First-principles data

We ran DFT (r2SCAN) on hexagonal YPt₄Al₄ (No. 194) and found that its density is 10.50 g/cm³, its energy above competing phases is 30 meV/atom, its cohesive energy is 5.73 eV/atom and its states at Fermi level is 0.34 per eV per atom.

When cubic Ba₂MgTeO₆ (No. 225) is calculated with DFT (r2SCAN), the density is 6.44 g/cm³, the energy above competing phases is -88 meV/atom and the cohesive energy is 5.03 eV/atom.

We ran r²SCAN+rVV10 on Ag3SbTe3 (Cc) and found that its density is 6.93 g/cm³ and its cohesive energy is 2.89 eV/atom.

We ran DFT (r2SCAN) on cubic NaIn₂GaF₆ (No. 225) and found that its density is 4.90 g/cm³, its energy above competing phases is 29 meV/atom and its cohesive energy is 3.90 eV/atom.